Computed values

According to GGA-PBEsol, V2MoCr (space group Fm-3m) has a minimum optical phonon frequency ω_min at the Γ point (imaginary modes negative) of 245.2 cm⁻¹.
At the MS-PBEl level, the (001) surface plane of Zr₂Nb₂C₃ (space group #12) (16.0 Å thick layer) (remark: doubtful: it includes the strain energy of another functional's geometry) shows a specific surface energy of 2.2 J/m2.
At the r2SCAN meta-GGA level, Sn on the Ti site (Sn_Ti) (7-fold site) in Ti₃B₄ (space group #12) (sublattice concentration 1/15) shows a density of states N(E) averaged over approximately E_F ± 0.4 eV of 0.312 states/eV per atom.
According to r2SCAN meta-GGA, I substituting for S in a sheet of GaSF (1 in 12) has a calculated largest energy gap near the Fermi level of 3.778 eV and a calculated E_gap (HOMO-LUMO) of 0.000 eV.
At the DFT-LDA level, TiCoNiCu (space group #99) shows a net spin moment of 0.0 μB/atom.
According to r2SCAN meta-GGA, Hf on the Ti site (Hf_Ti) (site 1 of 2) in Ti₆NbMoC₄ (space group #160) (sublattice concentration 1/12) has a density of states N(E) averaged over approximately E_F ± 0.4 eV of 0.681 states/eV per atom.
At the r2SCAN+SOC level, HfZrTi₆Pd₈In₄Sb₄ (space group #5) (remark: doubtful: it includes the strain energy of another functional's geometry) shows a mixing energy relative to ZrTi₃Pd₄In₂Sb₂ and HfTi₃Pd₄In₂Sb₂ in the C2 structure of -0.001 meV atom⁻¹.
According to r2SCAN meta-GGA, AgAlSnSe₄ (space group #74) has an a of 7.708 Å, a unit-cell parameter b of 7.959 Å and a cell length c of 11.00 Å.
According to SCAN, Ca₄Ru₄B₃C (space group #107) (remark: doubtful: it includes the strain energy of another functional's geometry) has a mixing energy relative to CaRuB and CaRuC in the P4/nmm structure of -6.111 meV atom⁻¹.
At the GGA-PBEsol level, SrLaNi₁₀ (space group #47) shows a density of states N(E) averaged over approximately E_F ± 0.4 eV of 1.352 states/eV per atom, a spin polarization near the Fermi level of -31.15 % and a maximum atom-resolved spin moment of 0.425 μB.
At the r2SCAN+SOC level, Sb on the Se site (Sb_Se) (site 4 of 7) in Hf₃Ta₂S₃Se₇ (space group #156) (sublattice concentration 1/21) shows a density of states N(E) averaged over approximately E_F ± 0.4 eV of 0.360 states/eV per atom.
At the r2SCAN meta-GGA level, the (311) surface of CuSn2 (space group Fm-3m) (9.6 Å film) shows a calculated energy band gap of 0.0 eV.
At the GGA-PBEsol level, Ir₂ZnAl (space group #225) shows a density of states N(E) averaged over approximately E_F ± 0.2 eV of 0.263 states/eV per atom and an average band velocity magnitude at E_F of 9.248 10⁵ m/s.
According to r2SCAN meta-GGA, neutral Co on the P site (Co_P) in CoPSe (cobalt phosphoselenide) (space group #198) (periodic cell with 48 atoms) has a calculated largest energy gap near the Fermi level of 0.928 eV and a calculated E_gap (HOMO-LUMO) of 0.928 eV.
At the r2SCAN meta-GGA level, La₂Pt₃InGe₄ (space group #115) shows an a of 4.373 Å and a cell length c of 10.60 Å.
At the HSE06 hybrid DFT level, the (010) surface plane of BaCaCdPAs (space group #36) (8.6 Å thick layer) shows a conduction band minimum below the vacuum level of 1.5 eV.
According to GGA-PBEsol, Pb on the Ag site (Pb_Ag) in CaAg₂C₂O₆ (space group #148) (sublattice concentration 1/8) has a M_tot per cell of 0.999 μB and a maximum atom-resolved spin moment of 0.143 μB.
According to PET-OMat-S (machine-learned potential), LaPdNiSb2 (space group P4/nmm) has an E_form of -0.8 eV per atom.
At the GGA-PBEsol level, Ru on the Co site (Ru_Co) (next to 8 Co and 4 Fe) in FeCo₂Ni₂ (space group #107) (sublattice concentration 1/18) shows a density of states N(E) averaged over approximately E_F ± 0.4 eV of 1.208 states/eV per atom, a spin polarization near the Fermi level of -33.45 %, a M_tot per cell of 59.14 μB and a maximum atom-resolved spin moment of 2.523 μB.
At the r2SCAN meta-GGA level, YbNi₂Sn (space group #221) (remark: doubtful) shows an a of 6.460 Å.
According to r2SCAN meta-GGA, La₄Te₂SeS (space group #10) has an a of 7.611 Å, a unit-cell parameter b of 4.380 Å, a cell length c of 7.750 Å, a density of 6.265 g cm⁻³, a mean nearest-neighbour distance of 3.036 Å and a conventional-cell β of 109.0 deg.
At the HSE06 hybrid DFT level, Hf₂TiNi₄Si₄ (space group #71) shows a density of states N(E) averaged over approximately E_F ± 0.4 eV of 0.247 states/eV per atom.
At the PET-OMAD-S (machine-learned potential) level, neutral Pt on the Nb site (Pt_Nb) in Nb₂Pt₉Au (space group #123) (24-atom supercell, referenced to the pure elements) shows an energy of formation of 2.6 eV.
According to SevenNet-l3i5 (machine-learned potential), KRbU2O6 (space group Fm-3m) has an incompressibility of 120 GPa.
According to r2SCAN meta-GGA, the neutral O self-interstitial (Oᵢ) in A-type promethium(III) oxide (periodic cell with 30 atoms) has a maximum host-atom displacement of 0.943 Å.
At the r2SCAN+SOC level, the (100) surface plane of HfPdCu (space group #107) (8.4 Å thick layer) (remark: doubtful: it includes the strain energy of another functional's geometry) shows a specific surface energy of 2.4 J/m2.
According to PET-OMat-S (machine-learned potential), TaIrGe (space group Pnma) has an E_form of -0.4 eV per atom.
At the HSE06 hybrid DFT level, B substituting for C (next to 4 Nb and 2 V) in Nb4VC5 (space group C2/m) (1 in 15) shows a density of states N(E) averaged over approximately E_F ± 0.4 eV of 0.304 states/eV per atom.
At the PET-OMat-S (machine-learned potential) level, the (0001) surface plane of Sc₄Co₂Cu (space group #166) (14.1 Å thick layer) shows a specific surface energy of 0.9 J/m2.
According to HSE06 hybrid DFT, Mg₂LaPt (space group #63) has a density of states N(E) averaged over approximately E_F ± 0.4 eV of 0.451 states/eV per atom, a polycrystalline shear modulus in the Voigt-Reuss-Hill approximation of 30.39 GPa, an E_Hill of 78.57 GPa, an ω_max(Γ) of the simulation cell of 256.0 cm⁻¹, an isotropic Poisson ratio (VRH) of 0.293 and a longitudinal wave velocity of the polycrystalline aggregate of 3.916 km s⁻¹.
According to HSE06 hybrid DFT, RbAlPH (space group P63mc) has an E_form of -0.5 eV per atom.
According to r2SCAN meta-GGA, Zr3Pd3GeSi2 (space group Imm2) has a density of 7.054 g cm⁻³, a mean nearest-neighbour distance of 2.618 Å, an a of 4.310 Å, a unit-cell parameter b of 12.93 Å, a cell length c of 6.096 Å and an average distance from Zr to its 4 nearest neighbors of 2.640 Å.